{"formula": "wurtzite Al0.67Sc0.33N(0001) film sandwiched between two Mo(110) electrodes under short-circuit boundary conditions", "case": "8 cation planes thick, ordered alloy with zigzag chains of the rarer cation, bcc Mo strained to fit the film, single domain, with 1/3 O added for each outermost cation at its top interface, polarized toward the top interface, at the interface that the polarization points toward", "xc": "r²SCAN+rVV10", "remark": "not checked against measurements; an interface reacted", "area-normalised count of contacts from film nitrogen to electrode molybdenum [per nm²]": 4.8, "minimum d(N–Mo) across the interface (film N, electrode Mo) [angstrom]": 2.02, "average contact length d_avg from nitrogen in the film to molybdenum in the electrode [angstrom]": 2.26, "area-normalised count of contacts from film oxygen to electrode molybdenum [per nm²]": 7.2, "minimum d(O–Mo) across the interface (film O, electrode Mo) [angstrom]": 2.04, "average contact length d_avg from oxygen in the film to molybdenum in the electrode [angstrom]": 2.13}